A Ga–Zr defect pair (Ga_In–Zr_In) in bixbyite In₂O₃ (charge +1, on the In site with 6 O at 2.18 Å and the In site with 6 O at 2.13 to 2.23 Å) was studied in r²SCAN (remark: such values missed their lab check), where its initial-state ΔEB(O 1s), defective minus perfect crystal, for a single atom 3.0 Å from the defect centre (lower signed value of 2 site types there) equals 0.27 eV, its initial-state O 1s core-level binding energy shift relative to the pristine crystal for an atom 3.0 Å from the defect center (higher value of 2 inequivalent site types at that distance) equals 0.38 eV, its O 1s XPS binding energy shift from the pristine host (initial-state approximation, one atom 3.6 Å away from the defect center) equals 0.40 eV, its initial-state ΔEB(O 1s), defective minus perfect crystal, for a single atom 3.7 Å from the defect centre (lower signed value of 2 site types there) equals 0.39 eV, its initial-state O 1s core-level binding energy shift relative to the pristine crystal for an atom 3.7 Å from the defect center (higher value of 2 inequivalent site types at that distance) equals 0.48 eV and its O 1s XPS binding energy shift from the pristine host (initial-state approximation, one atom 3.8 Å away from the defect center) equals 0.21 eV.

interstitial O near the interface of SiO2 on the polar faces of Al0.25Ga0.75N (2.4 Å into the Al0.25Ga0.75N from interface 2, the N face, (000-1), of Al0.25Ga0.75N against SiO2, bonded to 2 Al + 2 Ga at charge +2, bonded to 2 Al + 1 Ga at charge -2) was studied in r²SCAN (remark: one site in one model; a metastable level in HSE06; includes a wider rearrangement of the stack; the defect moves or rebonds away from this site; its depth differs with its charge; the same calculation in HSE06 missed its lab check), where its trap energy ET − EV for the +2/+1 transition, with respect to the Al₀.₂₅Ga₀.₇₅N valence band equals 1.14 eV and its trap energy ET − EV for the +1/0 transition, with respect to the Al₀.₂₅Ga₀.₇₅N valence band equals 0.91 eV.

A N–N defect pair (N_O–N_O) in baddeleyite-type HfO₂ (on the O site with 3 Hf neighbours at a mean 2.08 Å and the O site with 3 Hf neighbours at a mean 2.08 Å, net spin 1 μB at charge +1 and 0 μB at charge 0) was studied in HISS (remark: it has rearranged away from the named sites; one charge is never the lowest (negative U); the host also self-traps holes; from an extrapolated curve; such barriers missed their lab check, and real ones can be far lower), where its classical h⁺ capture barrier (CCD curve crossing, q_initial = 0) equals 0.70 eV.

Within B3LYP-D4/C-PCM, the second transition state in the aqueous cleavage of the Si-H bond of Si(SiH3)F2-H (a cluster model of silicon) by F⁻ with NH4⁺ (3 further explicit waters, etchant at 1 mol/L, its parts already together, associative path; at this point: Si-H breaks and 3 H transfers) is found to have a Si–H(leaving group) distance of 1.643 Å and an imaginary frequency magnitude of 616 cm^-1.